First-principles data

With optB88-vdW//rev-vdW-DF2, we obtain for the reaction Ti(NH3)CpCl3* → Ti(HCl)(NH2)CpCl2* on N/Ti-terminated TiN(100) (remark: this method puts whole depositions too far uphill) a reaction energy (each species adsorbed separately) of 1.19 eV.
Calculations on ZnCl_ads + H_ads → Zn_ads + HCl_ads on the (110) surface of molybdenum with r2SCAN+rVV10//rev-vdW-DF2 (remark: this method puts whole depositions too far uphill) yield a reaction energy (each species adsorbed separately) of 2.04 eV.
With ωB97M-V//r2SCAN+rVV10, we obtain for the reaction O-H* + Hf(MeCp)2Me(OMe) → O-Hf(MeCp)2Me* + MeOH (Hf(MeCp)2Me(OMe) = methoxo(methyl)bis(methylcyclopentadienyl)hafnium) at a full inhibitor layer of (dimethylamino)trimethylsilane (bound by SiMe3(NMe2) + H* → SiC3H9* + C2H7N; 2.8 per nm²) on a-SiO2 (4.1 OH/nm²) (supercell area of 1.45 nm²) (remark: not checked against measurements; one patch of a glass that a learned potential made; the slab has a lower form) a reaction energy (from the separated reactants to the separated products) of 1.21 eV.
With r2SCAN+rVV10//rev-vdW-DF2, we obtain for the dissociation of adsorbed CH2CHCH2O into adsorbed CH2CHCHO and H on Ru(0001) (remark: not checked against measurements) a reaction energy (each species adsorbed separately) of -0.48 eV.
Calculations on the reaction CCN* → C2* + N* on Si-terminated MnP-type RhSi(011) (axes b < a < c) with RPBE//rev-vdW-DF2 (remark: not checked against measurements) yield a reaction energy (each species adsorbed separately) of 1.29 eV.
With RPBE//rev-vdW-DF2, we obtain for the elementary step CNH2* + * → CNH* + H* on TaSi2(10-12) with Si termination (remark: not checked against measurements; the surface itself rearranges) a reaction energy (each species adsorbed separately) of -0.15 eV.
With r2SCAN+rVV10//rev-vdW-DF2, we obtain for the reaction cyclo[CH(SiH3)CHCHCHCH]* → cyclo[CH(SiH2)CHCHCHCH]* + H* on Si/Ti-terminated C54-TiSi2(131) (axes a < b < c) (remark: not checked against measurements; an adsorbate has partly split) a reaction energy (each species adsorbed separately) of -0.12 eV.
Calculations on the dissociation of adsorbed cyclo[C(CH2CH3)(O)CHCHCHCH] into adsorbed EtCp and adsorbed O on the Rh(211) surface with RPBE//rev-vdW-DF2 (remark: not checked against measurements) yield a reaction energy (each species adsorbed separately) of -1.08 eV.
With r2SCAN+rVV10//rev-vdW-DF2, we obtain for the reaction Al(acac)(CH3)* → Al(acac)* + CH3* on Co(0001) (acac: acetylacetonate) (remark: this method puts whole depositions too far uphill) a reaction energy (each species adsorbed separately) of -0.12 eV.
With r2SCAN+rVV10//rev-vdW-DF2, we obtain for the reaction CH3N* → CH3* + N* on Si-terminated PtSi(011) (axes b < a < c) (remark: not checked against measurements; the surface itself rearranges) a reaction energy (each species adsorbed separately) of -0.22 eV.
Calculations on the reaction [C2H3O2]* + MoO2Cl2 → Cl* + [C2H3O2]MoO2Cl* at a full inhibitor layer of acetic acid (bound by AcOH → C2H3O2* + ½ H2; 7.4 per nm²), less one molecule per cell, on bare W(110) (1.48 nm² cell) with r2SCAN+rVV10 (remark: not checked against measurements) yield a reaction energy (from the separated reactants to the adsorbed products) of -0.35 eV.
With r2SCAN+rVV10//rev-vdW-DF2, we obtain for the elementary step AlBr2I* + * → AlBrI* + Br* on Al3Ti(110) with Al termination (remark: this method puts whole depositions too far uphill) a reaction energy (each species adsorbed separately) of 0.05 eV.
With ωB97M-V//r2SCAN+rVV10, we obtain for the reaction BuPO3H2* → BuPO3H2 at a full inhibitor layer of butylphosphonic acid (bound by BuPO3H2 + OH* → PC4H10O3* + H2O; 3.4 per nm²) on a-TiO2 (4.1 OH/nm²) (supercell area of 1.46 nm²) (remark: r2SCAN+rVV10 missed its lab check on layers' densities and losses; one patch of a glass that a learned potential made) a reaction energy (to the adsorbed products) of 1.31 eV, a reaction energy (to the separated products) of 2.85 eV and a desorption energy of the gaseous product of 1.54 eV.
With HSE06-D3(BJ)//r2SCAN+rVV10, we obtain for the reaction [C4H10N]* + HfCp(NMe2)3 → NMe2* + [C4H10N]Hf(C5H5)(NMe2)2 (HfCp(NMe2)3 = (cyclopentadienyl)tris(dimethylamido)hafnium) at a full inhibitor layer of butylamine (bound by BuNH2 + OH* → C4H10N* + H2O; 4.2 per nm²), less one molecule per cell, on amorphous HfO2 with 6.7 OH per nm² (1.19 nm² cell) (remark: not checked against measurements; in the adsorbed product the ligand only bridges to the surface; one patch of a glass that a learned potential made) a reaction energy (from the separated reactants to the adsorbed products) of 0.25 eV.
With rev-vdW-DF2 on r2SCAN+rVV10 geometries, we obtain for the reaction Si-H + HF → Si-F + H2 of one molecule with one Si-H bond in hydrogenated amorphous silicon carbonitride (SiCN:H) with 39% H (modelled as Si36N22C28H54) (at one 1.5 Å bond picked as typical, with the attacked Si bonded to 1 H, 1 N and 2 C, and the leaving H to 1 Si) (remark: the same calculation in r2SCAN+rVV10 missed its lab check on reaction energies; the glass is a bond-switching model) a reaction energy (from the free gas and the empty glass, with the by-product removed to the gas, negative if favourable) of -1.44 eV.
Calculations on scission of surface-bound CHCHC into surface-bound CHC and CH on the Co/Si termination of CoSi(100) with r2SCAN+rVV10//rev-vdW-DF2 (remark: not checked against measurements; the slab's lower magnetic state isn't used) yield a reaction energy (each species adsorbed separately) of 0.73 eV.
Calculations on the reaction Mo(N(CH3)2)3N* → Mo(N(CH3)2)2N* + N(CH3)2* on Mo/N-terminated β-Mo2N(001) with RPBE//rev-vdW-DF2 (remark: this method puts whole depositions too far uphill) yield a reaction energy (each species adsorbed separately) of 0.03 eV.
With RPBE//r2SCAN+rVV10, we obtain for the reaction EtOH → OEt* + H* (by O-H scission; EtOH = ethanol) on Cu(111) (clean surface) (supercell area of 0.88 nm²) (remark: not checked against measurements) a reaction energy (from the separated reactants to the adsorbed products, with the surface annealed) of 0.53 eV.
Calculations on the reaction Si-CH3 + H2 → Si-H + CH4 of one molecule with one Si-CH3 bond in a-SiC:H (42 at.% H, Si40C44H60) (at a representative 1.88 Å Si–C bond, with the attacked Si coordinated by 4 C, and the leaving C by 3 H and 1 Si at 106°, 108° and 120° to that bond) with rev-vdW-DF2 on r2SCAN+rVV10 geometries (remark: the same calculation in r2SCAN+rVV10 missed its lab check on reaction energies; the glass is a bond-switching model) yield a reaction energy (from the free gas and the empty glass, with the by-product removed to the gas, negative if favourable) of -0.23 eV.
With RPBE//rev-vdW-DF2, we obtain for the reaction MoCl5* + SiI3* → MoCl4* + SiClI3* on the Si-terminated tetragonal MoSi2(112) surface (remark: this method puts whole depositions too far uphill; an adsorbate has partly split) a reaction energy (each species adsorbed separately) of -0.13 eV.
Calculations on the ligand transfer O* + CCl4 → O-CCl3* + Cl*, which hands Cl to a top Sn atom (originally bonded to 5 O) on (110) face of rutile SnO2 without adsorbates (cell area 1.29 nm²) with r2SCAN+rVV10 (remark: not checked against measurements; other bonds change too; sensitive to the slab's thickness) yield a reaction energy (from the separated reactants to the product) of -3.61 eV.
With r2SCAN+rVV10, we obtain for the reaction N-H* + Ru(EtCp)2 → N-Ru(EtCp)* + EtCpH (Ru(EtCp)2 = bis(ethylcyclopentadienyl)ruthenium) on AlN(0001) with 0.75 ML NH2 + 0.25 ML NH3 on the surface Al atoms (supercell area of 1.00 nm²) (remark: not checked against measurements; the polar slab has an unscreened field) a reaction energy (from the separated reactants to the separated products) of 1.00 eV.
With optB88-vdW//r2SCAN+rVV10, we obtain for the reaction O-H* + Hf(NMe2)4 → O-Hf(NMe2)3* + HNMe2 (Hf(NMe2)4 = tetrakis(dimethylamido)hafnium) at a full inhibitor layer of acetic acid (bound by AcOH + OH* → C2H3O2* + H2O; 5.4 per nm²) on amorphous Al2O3 with 7.2 OH per nm² (1.11 nm² cell) (remark: not checked against measurements; a surface atom is drawn up, over an unknown barrier; one patch of a glass that a learned potential made; the reference layer relaxed to a lower form; the slab has a lower form) a reaction energy (from the separated reactants to the adsorbed products) of 0.30 eV and a reaction energy (from the separated reactants to the separated products) of 0.56 eV.
With RPBE//rev-vdW-DF2, we obtain for the dissociation of adsorbed CCHCHCHC into adsorbed CCHCHCC and H on the Al/Ni-terminated NiAl(110) surface (remark: not checked against measurements) a reaction energy (each species adsorbed separately) of 0.86 eV.
Calculations on the ligand transfer O* + TiF4 → O-TiF3* + F*, which hands F to a top In atom (originally bonded to 5 O) on bare bixbyite In2O3(111) (1.78 nm² cell) with r2SCAN+rVV10 (remark: not checked against measurements; the ligand ends on another atom) yield a reaction energy (from the separated reactants to the product) of -1.57 eV and a reaction energy (from the separated reactants to the product, at the best site found) of -2.08 eV.
With r2SCAN on r2SCAN+rVV10 geometries, we obtain for the reaction Si-O + CH3OH → Si-OCH3 + H-O of one molecule with one Si-O bond in organosilicate glass (SiCOH) with CH3/Si = 2/3 (Si27C18O45H54 model) (scission of a representative 1.62 Å bond, with 4 O around the attacked silicon and 2 Si subtending 139° at the leaving oxygen) (remark: the same calculation in r2SCAN+rVV10 missed its lab check on reaction energies; the glass is a bond-switching model) a reaction energy (from the free gas and the empty glass, negative if favourable) of 0.40 eV.
With HSE06-D3(BJ)//r2SCAN+rVV10, we obtain for the reaction Cl* + SiH4 → H* + SiH3Cl on 2×1-reconstructed Si(100) with both atoms of each dimer terminated by one Cl apiece (supercell area of 1.18 nm²) (remark: not checked against measurements; the gaseous product is hardly bound there) a reaction energy (from the separated reactants to the adsorbed products) of 0.02 eV.
Calculations on the reaction Ga-O + H2 → Ga-H + H-O of one molecule with one Ga-O bond in a-InGaZnO4 (on average for 3 bonds taken as representative) with PBE0-D3(BJ) on r2SCAN+rVV10 geometries (remark: the same calculation in r2SCAN+rVV10 missed its lab check on reaction energies; a learned potential made the glass; the search is unsure in glasses with a metal; reducing the cations instead may be far more favourable; at some sites the attacked bond doesn't fully break) yield a reaction energy (from the free gas and the empty glass, negative if favourable) of 0.85 eV.
Calculations on the dissociation of adsorbed BBB into adsorbed B2 and B on the Al/Co-terminated CoAl(110) surface with r2SCAN+rVV10//rev-vdW-DF2 (remark: not checked against measurements; the surface itself rearranges; the slab's lower magnetic state isn't used) yield a reaction energy (each species adsorbed separately) of 0.73 eV.
With rev-vdW-DF2, we obtain for the elementary step CHCC(C)CHCHC* + O* → CCHCHC(C)CC* + OH* on Ir(211) (remark: not checked against measurements) a reaction energy (each species adsorbed separately) of 0.32 eV.
With r2SCAN+rVV10//rev-vdW-DF2, we obtain for the dissociation of adsorbed AlH(CH3)2Cl into adsorbed AlH(CH3)2 and Cl on the Al/Rh-terminated RhAl(110) surface (remark: this method puts whole depositions too far uphill; a bond is so stretched that an adsorbate may be little more than its pieces) a reaction energy (each species adsorbed separately) of 0.08 eV.
Calculations on the reaction H* + Br* → HBr(g) (recombinative desorption) at neighbouring atoms of two dimers in one row (Si-H and Ge-Br) on otherwise H-saturated Si(001)(2×1) (surface supercell of 2.36 nm²) with HSE06-D3(BJ)//r2SCAN+rVV10 (remark: not checked against measurements) yield a reaction energy (to the separated products) of 2.93 eV.